We ran harmonic transition-state theory on r2SCAN+rVV10//rev-vdW-DF2 on the reaction Ru(cod)(CO)* → Ru(cod)* + CO* on Ru(0001) (cod: 1,5-cyclooctadiene) (remark: the same calculation in rev-vdW-DF2 missed its lab check on barriers; an earlier saddle may be higher) and found that its log10 of the forward rate constant in s⁻¹ (200 °C) is 11.1, its log10 of the forward rate constant in s⁻¹ (300 °C) is 11.4, its log10 of the forward rate constant in s⁻¹ (400 °C) is 11.6 and its log10 of the backward rate constant in s⁻¹ (300 °C, per site at unit coverages) is 10.9.

We ran harmonic transition-state theory on r2SCAN+rVV10//rev-vdW-DF2 on the conversion of CH* + O* to OH* + C* on the Mo(110) slab (remark: the same calculation in rev-vdW-DF2 missed its lab check on barriers) and found that its log10 of the forward rate constant in s⁻¹ (200 °C, per site at unit coverages) is -8.6, its log10 of the forward rate constant in s⁻¹ (300 °C, per site at unit coverages) is -4.9, its log10 of the forward rate constant in s⁻¹ (400 °C, per site at unit coverages) is -2.2 and its log10 of the backward rate constant in s⁻¹ (300 °C, per site at unit coverages) is 5.4.